Task: estimate the r2SCAN meta-GGA result for GaPdIrSc (F-43m).
Answer: permittivity at 633 nm (ε1) -0.07 and permittivity at 633 nm (ε2) 10

Task: estimate the r2SCAN meta-GGA result for Sn₃ZnNi₄Y₂ (P-4m2).
Answer: permittivity at 633 nm (ε1) -5.6 and permittivity at 633 nm (ε2) 12

Q: What does r2SCAN meta-GGA give for Ag₂RuSc₂ (I4/mmm)?
A: The permittivity at 633 nm (ε1) is 0.87 and the permittivity at 633 nm (ε2) is 16.

Q: What does r2SCAN meta-GGA give for In₆AgCa (P4/mmm)?
A: The permittivity at 633 nm (ε1) is -12 and the permittivity at 633 nm (ε2) is 28.